Computed values

* a C vacancy with 3 N in place of 3 Si beside it near the interface of SiO2 on the polar faces of 4H-SiC, 3.8 Å into the 4H-SiC from interface 1, the Si face, (0001), of 4H-SiC against SiO2: HSE06 hybrid DFT (remark: one site in one model) net spin moment of the cell at charge -2 1 Bohr magnetons, peak single-atom spin from Hirshfeld population analysis, on C, in the -2 charge state 0.60 Bohr magnetons
* vacant O site near the boundary between non-crystalline Al2O3 and non-crystalline In3GaZn2O8, distance to interface 1 = 6.8 Å, in a-In3GaZn2O8, nearest neighbors 1 × Ga, 1 × In, 2 × Zn: HSE06 hybrid DFT (remark: one site in one model) net spin moment of the cell at charge +2 0.00 Bohr magnetons, closest Ga···Zn approach across the vacancy at charge state +2 3.30 Å
* Co on Pt's site in free-standing monolayer 1T-PtS2: HSE06 hybrid DFT (remark: such sites, shapes and spins missed their lab check) total magnetic moment (spin only) in charge state +1 2 Bohr magnetons, nearest-neighbour Co–S distance in charge state +1 2.28 Å, Bader charge of Co for the defect in charge state +1 0.87 e, total magnetic moment (spin only) in charge state 0 1 Bohr magnetons, nearest-neighbour Co–S distance in charge state 0 2.31 Å, Bader charge of Co for the defect in charge state 0 0.94 e
* a Si dangling bond (backed by two Si and one Ge) near the interface of nitrided SiO2 on Si0.75Ge0.25(110) strained to Si, 0.7 Å into the Si0.75Ge0.25 from interface 1: HSE06 hybrid DFT (remark: one site in one model) net spin moment of the cell at charge +1 0.00 Bohr magnetons, d_min of the Si atom (bond to Si, q = +1) 2.312 Å, IAO-based partial atomic charge on Si at total charge +1 0.14 e